SiCl4 on δ-Ni2Si(100) in the b < a < c setting, Ni-terminated, precovered with CH2CHCH2 (2.9 nm⁻²), slab area 1.05 × 10⁻¹⁴ cm² per cell by rev-vdW-DF2 -> d(Cl–Si) in the adsorbate 2.04 angstrom
SiH2Cl2 adsorbed on Si-terminated PtSi(011) (axes b < a < c) precovered with 3.8 CH3 per nm², slab area 1.58 × 10⁻¹⁴ cm² per cell by rev-vdW-DF2 -> d(Cl–Si) in the adsorbate 2.07 angstrom, d(Si–H) in the adsorbate 1.48 angstrom
SiCl4 adsorbed on Ni/Si-terminated NiSi(111) precovered with 1.7 CH2CHCH2 per nm², 1.16 nm² cell by rev-vdW-DF2 -> d(Cl–Si) in the adsorbate 2.04 angstrom